KTlF4 (P31): calculated and measured properties

Density
- calculated, r2SCAN meta-GGA: 5.54 g/cm³
- expt.: 5.65 g/cm³ (measured density)